First-principles data

According to SevenNet-0 (machine-learned potential), neutral P on the In site in InGaPSb in P3m1 (under -2.4% of biaxial strain in the (0001) plane (on the ordered crystal's own axes), 36-atom cell, from the pure elements) has a formation energy of 0.9 eV.
At the revTPSS level, Pd3Pt2NiSiGe2 in Pm (remark: doubtful: it includes the strain energy of another functional's geometry) shows an energy of mixing from Pd3Pt2NiGe3 and Pd3Pt2NiSi3 in the Pm structure of 3.950 meV/atom.